| compound | system | theory | remark | segregation energy from the film's middle (negative if favorable) [eV per Y] |
|---|---|---|---|---|
| polar o-phase (Pca21) ZrO2 (100) film with 6 layers of metal ions and vacuum on both sides | c as the polar axis, adsorbate-free 1×2 supercell of area 51 Å² containing 2 Y_Zr and 1 V_O, dopants in the first cation layer from the surface | r²SCAN on r²SCAN+rVV10 geometries | the same calculation in r2SCAN+rVV10 missed its lab check; the doped film is only metastable; the doped film is only metastable with the dopants in the middle | -0.353 |
| vacuum-separated HfO2 (-111) slab containing 6 cation layers and constructed from the monoclinic structure (space group P21/c) | bare, doped with 1 Y for Hf and 1 interstitial H per 44 Å² cell, dopants in the outermost cation layer | PBEsol on r²SCAN+rVV10 geometries | the same calculation in r2SCAN+rVV10 missed its lab check | -1.730 |